Calculated properties

AuSb [#139] was studied in PET-MAD-S 1.6 (machine-learned potential), where its ΔE_f equals 0.04 eV per atom. Co4MoSi6W [#139] was studied in PET-OMat-S (machine-learned potential), where its ΔE_f equals -0.24 eV per atom. Within MS1, AlMo2N4W [#156] (remark: doubtful: it includes the strain energy of another functional's geometry) is found to have a ΔE_f of -0.31 eV per atom. BPd2 [#140] was studied in PBEsol, where its ΔE_f equals -0.15 eV per atom.